bixbyite In2O3 (Ia-3), interstitial N, charge +1, spin 1, about C1 symmetry, nucleus: In with 5 O at 2.08 to 2.20 Å and 1 N at 2.25 Å, 2.25 Å from the atom with the most spin
functional: PBEsol on HSE06 geometries
quadrupole coupling eQVzz/h of ¹¹⁵In: 155 MHz
net spin on the atom (in its Voronoi cell): 0.029 electrons